Calculated properties

SevenNet-l3i5 (machine-learned potential) predicts that orthorhombic RbLi₂F₃ (space group Immm, no. 71) has a formation energy of -2.9 eV/atom.
HSE06 predicts that orthorhombic CsRbTlSb (space group Imm2, no. 44) (remark: doubtful: it includes the strain energy of another functional's geometry) has a formation energy of -0.4 eV/atom.
SevenNet-0+D3(BJ) (machine-learned potential) predicts that monoclinic Zn₃Sb₂O₆ (space group P2₁/c, no. 14) has a formation energy of -1.4 eV/atom.
PET-OMAD-S (machine-learned potential) gives monoclinic La₂PdGe₂ (space group C2/m, no. 12) a formation energy of -1.0 eV/atom.
PBEsol gives rhombohedral Ti₂W₃ (space group R3̄m, no. 166) a formation energy of -0.1 eV/atom.
SevenNet-0 (machine-learned potential) predicts that Fe12Si3Ge (space group Pm-3m) has a formation energy of -0.3 eV/atom.
mBEEF gives orthorhombic BaTiO₃ (space group C222₁, no. 20) (remark: doubtful: it includes the strain energy of another functional's geometry) a formation energy of -3.4 eV/atom. Experiment gives BaTiO3 (P4mm) a formation enthalpy of -1653 kJ/mol, or -3.4266 eV/atom (298 K).
PBEsol predicts that tetragonal Zr₄NiP (space group P4/mcc, no. 124) has a formation energy of -0.7 eV/atom.